Computed values

Crystal	Symmetry	System	Method	Electron Schottky barrier in contact with GaN(10−10) from r2SCAN+rVV10 using HSE06 band edges [eV]	Schottky barrier EF − EV at the junction with GaN(10−10) (r2SCAN+rVV10, HSE06-corrected band edges) [eV]
tetragonal InMoZr2	P4/mmm	partner: GaN(10-10), face: (1 1 0)	r2SCAN+rVV10 with HSE06's edges	1.55	1.70